DFT results

crystal, symmetry, case, theory, volume [Å³/atom]
As₂BGa₂P, Imm2, under biaxial strain of +3% in the (001) plane, DFT (LDA), 18.9
WNb₂S₆ (tungsten niobium sulfide), P6̄m2, -, BEEF-vdW, 20.8